First-principles data

| formula | space group | system | functional | remark | energy of substitution [eV] |
|---|---|---|---|---|---|
| AuAl | P-31m, #162 | Sn atom occupying an Al lattice site, 1 in 18 | r2SCAN+SOC | doubtful: it includes the strain energy of another functional's geometry | 1.18 |
| Pd3PtGe2 | C2/c, #15 | Si atom occupying a Ge lattice site, 1 in 8 | PET-OMAD-S (machine-learned potential) | - | -0.59 |